Calculated properties

We ran DD-r²SCAN on a Rh_Zn center in wurtzite ZnO in No. 186 (μ_tot(q = +1) = 2 μB, μ_tot(q = 0) = 3 μB) (remark: a lower electronic state was found; such values missed their lab check) and found that its Franck–Condon relaxation energy in charge state +1 after a vertical transition from charge state 0 is 1.26 eV and its Franck–Condon relaxation energy in charge state 0 after a vertical transition from charge state +1 is 2.23 eV.
When W in No. 229 is calculated with RPBE on rescaled r²SCAN geometries (remark: not checked against measurements), the bulk ballistic conductance per unit area along [111] at 300 K is 0.862 ×10¹⁵ S/m².
We ran r²SCAN+rVV10 on BuSH adsorbed on Mo(110), with half a layer of O in threefold hollows (2×1) (coverage 0.89 per nm², intact) (remark: at best metastable, as a reacted form is lower in r2SCAN+rVV10) and found that its surface deformation energy is 0.16 eV, its distortion energy of the adsorbate, E_dist,ads is 0.05 eV, its interaction energy of the strained adsorbate and surface in the distortion/interaction analysis is -1.65 eV and its nonlocal dispersion contribution to the adsorption energy is -0.58 eV.
We ran ωB97X-D3(BJ) on the reactant complex of the gas-phase reaction HfI4 + Si(OH)3(Si(OH)3) → Hf(Si(OH)3)I3 + SiI(OH)3 (singlet; second reactant: a molecular model of an oxygen vacancy, which is an Si-Si bond; surface modeled: silica) and found that its r_Si–I (bond formed during the reaction) is 3.46 Å and its Mayer bond order (MBO) of the Si–I bond created during the reaction is 0.07.
We ran r²SCAN+rVV10 on the reaction O-H* + Hf(NMe2)4 → O-Hf(NMe2)3* + HNMe2 (first ligand exchange) on monoclinic HfO2(001) ALD starting surface with 7.6 bridging hydroxyls (OH) per nm² (1.06 nm² supercell) (remark: crowded by its periodic images) and found that its ΔZPE‡ (transition state minus adsorbed state) is -0.05 eV and its zero-point vibrational energy (ZPVE) correction to the TS energy, relative to the separated reactants is -0.03 eV.
We ran rev-vdW-DF2 on COOH* → COH* + O* on Ir(111) (remark: this method missed its lab check) and found that its ETS − EIS, with the adsorbed reactant as initial state is 1.76 eV.
When Nb_Cu at the 1/2⟨110⟩ edge dislocation in Cu in No. 225 (b = 1/2⟨110⟩, ξ ∥ ⟨112⟩, (111) glide plane, defect repeated periodically every 8.7 Å along the line) is calculated with GGA-PBEsol, the nearest-neighbor distance of Nb at the dislocation core is 2.53 Å, the Löwdin charge on Nb at the dislocation core is -0.47 e, the lowest-energy site to core center distance is 4.3 Å and the excess Voronoi volume of the lowest-energy site, evaluated in the undecorated dislocation core is 5.9 %.
We ran r²SCAN on an O atom (bonded to 4 In; 2.14 Å from the defect) at an O vacancy (charge +2; the missing O was bonded to 3 In; nearest metals In at 2.0 Å, In at 2.3 Å, In at 2.7 Å, In at 3.2 Å and In at 3.3 Å) in a-InZnO (In:Zn = 5:1) (remark: such values missed their lab check; a learned potential made the glass) and found that its ¹⁷O quadrupolar coupling constant C_Q is -3.49 MHz and its electric-field-gradient (EFG) asymmetry η is 0.21.
When a N_Si center in beta-Si3N4 in No. 176 (ground-state structure at each charge state q) is calculated with DD-r²SCAN (remark: not checked against measurements), the transition level ε(0/−) measured from the VBM is 2.88 eV, the dε(0/-1)/dP, referenced to the VBM is 47 meV/GPa and the pressure coefficient of EC − ε(0/-1) is -33 meV/GPa.
We ran ωB97M-V/C-PCM//B3LYP-D4 on the breaking of the B-O bond in a cluster model of B2O3, B(OH)2-OB(OH)2, on reaction with HF2⁻ in the aqueous phase (microsolvated by 3 extra waters, 1 mol/L etchant, associative route) (remark: this method missed its lab check; the change with temperature is unreliable) and found that its log10 of the Eyring rate constant per bond (s⁻¹) at 80 °C and 1 M etchant is 2.7.
When the band of the antisymmetric Si-O stretch of O bonded to C and Si (mixed with the skeletal bend at Si bonded to C and three O; one mode per cell) at the reacting site after the step O-H* + Si(nPr)(OMe)3 → O-Si(nPr)(OMe)2* + MeOH on α-cristobalite SiO2(101) with a single-silanol density of 4.9 nm⁻² (1.6 nm² surface cell) is calculated with GGA-PBEsol (remark: such values missed their lab check in r2SCAN+rVV10; the product may have lower forms), the ν̃_harm is 772 cm-1.
When the CH2CHCO + O → CH2CCO + OH reaction with all species adsorbed on Rh(111) is calculated with RPBE//rev-vdW-DF2 (remark: not checked against measurements), the ΔE of reaction with adsorbates at infinite separation is 0.40 eV.